Computed values

* SnGeSi$_{2}$O$_{8}$ (space group P2/m): MACE-MPA-0+D3(BJ) (machine-learned potential) (remark: without LO-TO splitting) highest Γ-point phonon frequency 875 1/cm
* ordered In$_{0.25}$Ga$_{0.75}$Sb (space group Pmm2), shear strain of +1.8% between the [001] and [100] directions: PBE E$_{strained}$ − E$_{unstrained}$ 0.942 meV per atom, shear component of the stress tensor 0.555 GPa
* ZrPbTe$_{4}$ (space group Cmc2$_{1}$): vdW-DF-C09 computed bandgap energy 0.00 eV
* BaTiO$_{3}$ (space group Pm$\bar{3}$m), in the BaZrO$_{3}$ lattice: AM05 electron band mass 0.64 m₀; vs experimental value: BaTiO3 (P4mm): electron mass 6.5 m_e (n-type)